Simulation summary

KMnP2S7 (C2) by PBE => mean distance from the Mn site to its 6 nearest neighbours 2.470 Å
Cr3Mn3Bi2 (P-6m2) by PBE (remark: doubtful) => mean distance from the Mn site to its 6 nearest neighbours 2.560 Å
MnZnBr$_{4}$ (P2/m, monoclinic) by rev-vdW-DF2 => mean distance from the Mn site to its 6 nearest neighbours 2.673 Å